r²SCAN, of the electrons alone, at long wavelengths gives orthorhombic PbTiS3 (space group Pnma) a refractive index (RI) of 3.367 and a birefringence Δn of 0.557.